DFT results

Task: estimate the LAK on r2SCAN geometries result for a Ga atom (bonded to 4 O at 1.81 to 1.96 Å) (the lower in coupling of 2 such) in a-Ga-Zn-O (cation ratio Ga:Zn = 2:1) (quenched sample no. 4, free of defects) (remark: such values missed their lab check; a learned potential made the glass).
Answer: quadrupole coupling C_Q of ⁷¹Ga 19.7 MHz